Mn2SbNbO6 in Cmcm
functional: PBE+U
lattice constant a: 8.391 angstrom
b-axis lattice constant: 13.52 angstrom
unit cell dimension c: 5.636 angstrom

SnMoS2Se2 in Cm
functional: rev-vdW-DF2
lattice constant a: 12.10 angstrom
b-axis lattice constant: 3.348 angstrom
unit cell dimension c: 6.575 angstrom
volumetric mass density: 5.561 g cm⁻³
mean NN distance: 2.507 angstrom
β (conventional cell): 101.7 degrees

ScInGaN3 in Cm, +0.8% biaxial strain parallel to (100)
functional: PBEsol
lattice constant a: 12.16 angstrom
b-axis lattice constant: 3.420 angstrom
unit cell dimension c: 8.137 angstrom
volumetric mass density: 5.490 g cm⁻³
mean NN distance: 2.030 angstrom
minimum distance from Ga to its nearest neighbors: 1.942 angstrom

niobium hemicarbide (Nb2C) in P-3m1, +2.4% biaxial strain parallel to (0001)
functional: PBEsol
lattice constant a: 3.182 angstrom
unit cell dimension c: 4.874 angstrom
volumetric mass density: 7.684 g cm⁻³
mean NN distance: 2.201 angstrom
minimum distance from Nb to its nearest neighbors: 2.201 angstrom
distance from Nb to its farthest first-shell neighbor: 2.201 angstrom
experiment: unstrained Nb2C (Mo2C type, P-3m1): density = 7.85 g/cm³ (x-ray); unstrained Nb2C (Mo2C type, pseudohexagonal, P-3m1): a = 3.128, c = 4.974 Å

Ta2NbN3 in Cm
functional: PBE
lattice constant a: 7.726 angstrom
b-axis lattice constant: 2.954 angstrom
unit cell dimension c: 5.879 angstrom
volumetric mass density: 12.57 g cm⁻³
mean NN distance: 2.232 angstrom
β (conventional cell): 102.0 degrees

La3Cr3Bi4 in I-4
functional: PBE
lattice constant a: 10.43 angstrom
unit cell dimension c: 10.43 angstrom

In6TeSSe4 in Cm, -1.2% biaxial strain parallel to (001)
functional: PBE+D3(BJ)
lattice constant a: 11.73 angstrom
b-axis lattice constant: 4.104 angstrom
unit cell dimension c: 14.02 angstrom
volumetric mass density: 6.114 g cm⁻³
mean NN distance: 2.678 angstrom
minimum distance from S to its nearest neighbors: 2.580 angstrom

Cr2WMoN4 in Pmm2, +1.5% biaxial strain parallel to (001)
functional: PBEsol
lattice constant a: 2.839 angstrom
b-axis lattice constant: 5.503 angstrom
unit cell dimension c: 4.744 angstrom
volumetric mass density: 9.854 g cm⁻³
mean NN distance: 2.067 angstrom
minimum distance from N to its nearest neighbors: 2.050 angstrom

Ga4TeSe3 in P3m1, under 3 GPa pressure
functional: PBE+D3(BJ)
lattice constant a: 3.790 angstrom
unit cell dimension c: 30.85 angstrom
volumetric mass density: 5.567 g cm⁻³
mean NN distance: 2.460 angstrom
minimum distance from Se to its nearest neighbors: 2.472 angstrom
distance from Se to its farthest first-shell neighbor: 2.479 angstrom

Zr5C2N3 in C2/m
functional: PBE
lattice constant a: 10.88 angstrom
b-axis lattice constant: 3.283 angstrom
unit cell dimension c: 8.044 angstrom
volumetric mass density: 6.924 g cm⁻³
mean NN distance: 2.300 angstrom
β (conventional cell): 119.3 degrees

ZrNiSi2 in Pmn2_1
functional: PBEsol
lattice constant a: 3.845 angstrom
b-axis lattice constant: 5.638 angstrom
unit cell dimension c: 5.180 angstrom
volumetric mass density: 6.095 g cm⁻³
mean NN distance: 2.441 angstrom
minimum distance from Ni to its nearest neighbors: 2.342 angstrom

LiBiI4 in Imma, -1% biaxial strain parallel to (001)
functional: r2SCAN
lattice constant a: 8.545 angstrom
b-axis lattice constant: 8.758 angstrom
unit cell dimension c: 12.43 angstrom
volumetric mass density: 5.165 g cm⁻³
mean NN distance: 3.035 angstrom
minimum distance from Bi to its nearest neighbors: 3.066 angstrom

WCr3O12 in Pm
functional: rev-vdW-DF2
lattice constant a: 4.045 angstrom
b-axis lattice constant: 3.522 angstrom
unit cell dimension c: 13.48 angstrom
volumetric mass density: 4.598 g cm⁻³
mean NN distance: 1.687 angstrom
β (conventional cell): 90.24 degrees

Al2NP in P3m1
functional: PBE
lattice constant a: 3.485 angstrom
unit cell dimension c: 5.797 angstrom
volumetric mass density: 2.694 g cm⁻³
mean NN distance: 2.037 angstrom

scheelite lanthanum orthoniobate
functional: PBEsol
lattice constant a: 5.373 angstrom
unit cell dimension c: 11.51 angstrom
volumetric mass density: 5.915 g cm⁻³
mean NN distance: 1.970 angstrom
minimum distance from La to its nearest neighbors: 2.483 angstrom
distance from La to its farthest first-shell neighbor: 2.489 angstrom
experiment: LaNbO4 (monoclinic, C2/c): density = 5.906 g/cm³ (powder, X-ray density, XRD unit cell)

In2Ga2AlAs5 in R3m, -2% uniaxial deformation along [1-100]
functional: PBE
lattice constant a: 4.131 angstrom
unit cell dimension c: 51.59 angstrom
volumetric mass density: 4.969 g cm⁻³
mean NN distance: 2.515 angstrom
minimum distance from As to its nearest neighbors: 2.470 angstrom
distance from As to its farthest first-shell neighbor: 2.670 angstrom